Simulation summary

Calculations on NaIn3As2Se2 in P-4m2, #115 with r2SCAN+rVV10 yield a density of 4.80 g/cm³, an energy above competing phases of 37 meV/atom and a cohesive energy of 3.22 eV/atom.